First-principles data

crystal	symmetry	method	formation energy [eV per atom]	observed
Au5Si3	C2/m, no. 12	r2SCAN	0.05	-
PbSiAsO6	P312, no. 149	r2SCAN+rVV10	-1.88	-
gamma-AgI	-	r2SCAN+rVV10	-0.25	formation enthalpy -14.91 kcal/mol (zinc blende (γ))
LuAuO2	R-3m, no. 166	r2SCAN	-2.42	-
Cs2Cu2GeTe4	Ibam, no. 72	r2SCAN	-0.56	-
In5Mo2S4	R-3m, no. 166	r2SCAN	-0.51	-
Ba3PbMn3O10	Cmc21, no. 36	r2SCAN	-2.41	-
Cu4Au5Al	P4/m, no. 83	r2SCAN	-0.14	-
TiPo2O6	Aea2	HSE06	-1.64	-
GdTa3O6	P6322, no. 182	r2SCAN	-2.94	-
Cs2KSc(BO3)2	P21	r2SCAN	-2.66	-
MgSn2As2S2	R-3m, no. 166	HSE06+D3	-0.60	-
Ba4PdSb2	I-42d, no. 122	r2SCAN	-1.06	-
CrO2	Pbca, no. 61	r2SCAN+U	-2.01	CrO2 (P42/mnm): formation enthalpy -590 kJ/mol (298 K)
Hf2B2As	R-3m, no. 166	vdW-DF3-opt2	-0.84	-
Tl4(TeO3)3	P31, no. 144	r2SCAN	-0.97	-
rock-salt InSe	Fm-3m	r2SCAN	-0.55	InSe (phase not stated): formation enthalpy -118 kJ/mol (powder, 298.15 K, uncertainty 13 kJ/mol, auxiliary data not documented, oxygen combustion calorimetry)
aragonite-type SrCO3	-	r2SCAN	-2.46	formation enthalpy -290 kcal/mol, or -2.52 eV/atom (298 K)
La6YCd	P4mm	r2SCAN	-0.12	-
LiY3O3N	Pm-3m, no. 221	r2SCAN	-2.84	-
TiRuP4	P2/m, no. 10	HSE06	-0.60	-
BaCu6O4	Pbcn	r2SCAN+U	-0.99	-
MnIrP8	P-1, no. 2	PBEsol	-0.47	-
Ba8Au4AsP3	Pm-3m, no. 221	r2SCAN+rVV10	-1.08	-